First-principles data

When the scandium hafnium tantalum oxide ScHf2TaO8 [I-4, tetragonal] (+2% biaxial strain in the (001) plane) is calculated with DFT-HSE06, the calculated min. direct gap is 5.378 eV.
When the Fe-Co compound Fe4Co [Fmmm, orthorhombic] (+1% uniaxial strain along [010]) is calculated with DFT-PBE, the maximum distance from Co to its first-shell neighbors is 2.473 angstrom and the ⟨ε⊥⟩ is -0.265 %.